With r2SCAN+rVV10, we obtain for Rh single atom on pristine 1T-phase SnS2 monolayer, free-standing (relaxed adsorption geometry) a net spin moment of 1 μB.
Calculations on W-site Al in the W(110)/a-HfO2/W(110) junction enriched in O by 6.2 atoms/nm² (at interface 1, in the electrode monolayer next to the oxide, with 2 O–defect and 6 W–defect bonds, 8.8×10¹³ cm⁻²) with r2SCAN meta-GGA (remark: one site in one model; includes a wider rearrangement of the stack; not checked against measurements) yield a formation energy at the electrode's Fermi level (against fcc Al and bcc W) of -1.14 eV.
With r2SCAN+rVV10, we obtain for a Si atom (in Cl4Si2; bonded to Cl and Si, and to O of the surface) of the adsorbed product of the step O-Si(SiCl3)Cl2* + H → O-Si(SiCl3)Cl* + HCl (earlier: Si2Cl6 binds at O-H and loses Cl as HCl; SiCl3 = trichlorosilyl) on SiO2(101) (α-cristobalite, single SiOH: 4.9 nm⁻²) (surface concentration Γ = 0.61 nm⁻²) (remark: the product may have lower forms) a Si-Cl bond distance of 2.05 Å, a silicon–silicon bond length of 2.36 Å, a d(Si–O_surf) of 1.62 Å and a Δz above the uppermost heavy atom of the adsorbate-free surface of 1.6 Å.
With r2SCAN+rVV10, we obtain for the etch step (*N)2(*NH)GeF + HCl(g) → (*N)2GeClF···*NH2 (HCl adding across the Ge-N back bond (to *NH); Ge in place of the reacting Si atom) on β-phase Si3N4 (0001) surface functionalized with NH2 at 6.0 groups/nm² and NH at 6.0 groups/nm² (simulation cell of 1.50 nm²) a ZPE correction to the transition-state energy relative to the separated reactants of 0.00 eV and a zero-point energy correction to the reaction energy relative to the separated reactants of 0.17 eV.
Calculations on Ga13 Nb5 [Cmmm, no. 65] (r²SCAN geometry, c < a < b setting) with HSE06 hybrid DFT yield a specific Sharvin conductance, (001) plane of 0.327 ×10¹⁵ S/m², a specific Sharvin conductance, (100) plane of 0.266 ×10¹⁵ S/m², a specific Sharvin conductance, (010) plane of 0.167 ×10¹⁵ S/m², a specific Sharvin conductance, (110) plane of 0.266 ×10¹⁵ S/m², a specific Sharvin conductance, (101) plane of 0.290 ×10¹⁵ S/m² and a specific Sharvin conductance, (011) plane of 0.326 ×10¹⁵ S/m².
Calculations on an O atom (bonded to 1 In and 3 Zn; 3.63 Å from the defect) at interstitial H (charge +1; as a hydroxyl; nearest metals Ga at 2.4 Å, Ga at 2.5 Å, In at 2.5 Å, In at 2.6 Å and Zn at 3.3 Å) in InGaZnO4 in the amorphous state with HSE06 on r2SCAN geometries (remark: such values missed their lab check; a learned potential made the glass) yield a ¹⁷O quadrupolar coupling constant C_Q of 1.98 MHz.
Calculations on H interstitial in amorphous In-W-O (In:W = 14:1) (number of atoms: 156, sample index: 1, Fermi level: CBM, reference: ½H2) with DD-PBE0 (remark: a learned potential made the glass; not checked against measurements) yield an E_f at the most stable site (q = +1) of -1.27 eV and an energy of formation at the most favourable site (charge -1, only the hydride included at -1) of 0.87 eV.
Calculations on the reaction Mo(CH2CHCH2)Cp(CO)* → Mo(CH2CHCH2)(Cp)* + CO* on Mo(321) with optB88-vdW//rev-vdW-DF2 (remark: the same calculation in rev-vdW-DF2 missed its lab check; the barrier may be too low, as DFT didn't follow the whole path) yield an activation energy from the adsorbed reactant of 0.65 eV.
With r2SCAN on r2SCAN+rVV10 geometries, we obtain for reacted SiHCl3 (split into Cl2HSi (on Ge) and Cl (on Si)) on pristine Si0.5Ge0.5(100) with buckled dimers in a p(2×2) arrangement (surface concentration Γ = 0.82 nm⁻²) (remark: one random arrangement of the alloy; other products may be lower) an adsorbate-induced VL shift vs. the surface before adsorption of 0.08 eV.
Calculations on an adlayer of atomic C on Ru(10-15) (1.35 nm² cell) with optB88-vdW//rev-vdW-DF2 (remark: the surface itself rearranges; may be far too high, as forms that rebuild the surface were set aside) yield a ΔEf per adsorbate at 14.0 nm^-2 vs. CH4(g) and H2(g), mean of 2.01 eV.
With DFT-LDA, we obtain for polar orthorhombic (Pca21) Hf0.5Zr0.5O2 with Al on 12.5% of the cation sites and Nb on 12.5% of the cation sites (zero stress, single Hf12Zr12Al4Nb4O64 SQS, single domain, axis 1 ∥ long axis, axis 3 ∥ P (fluorite reference)) (remark: not checked against measurements) an e31 of -2.20 C/m2, an e32 of -1.61 C/m2, an e15 of -0.27 C/m2 and an e24 of 1.08 C/m2.
Calculations on interstitial Au in alpha-Al2O3 [R-3c] (charge +1, atom: Al with 6 O at 1.80 to 1.94 Å and 2 Al at 2.31 to 2.32 Å, part of the defect) with HSE06 ΔSCF on r2SCAN geometries (remark: such values missed their lab check, which had only other elements) yield an EB(Al 2p) − EB(Al 2p, perfect crystal) of 0.67 eV.